Calculated properties

| compound | space group | case | functional | remark | ρ₀λ product along a (constant mean free path approximation) [×10⁻¹⁶ Ω m²] | ρλ along the c axis at constant λ [×10⁻¹⁶ Ω m²] | ρλ (constant λ, from direction-averaged σ) [×10⁻¹⁶ Ω m²] |
|---|---|---|---|---|---|---|---|
| Pt2B | P6_3/mmc, hexagonal | r2SCAN-relaxed structure | HSE06 | the lattice has imaginary phonons at 295 K in one or more functionals | 8.37 | 9.93 | 8.83 |